Computed values

r2SCAN+rVV10 gives an N atom (in C6H18HfN3; bonded to 2 C and Hf; one of 3 alike) of the adsorbed product of the step Si-H* + Hf(NMe2)4 → Si-Hf(NMe2)3* + HNMe2 on Si0.5Ge0.5(100)-(2×1) slab whose dimer atoms each carry one H (surface concentration Γ = 0.82 nm⁻²) (remark: one random arrangement of the alloy; the product may have lower forms) a smallest bonded N–C distance of 1.44 Å, a length of the longest nitrogen–carbon bond of 1.45 Å, a bond distance R(N–Hf) of 2.00 Å and a height above the topmost non-hydrogen atom of the adsorbate-free surface of 3.1 Å.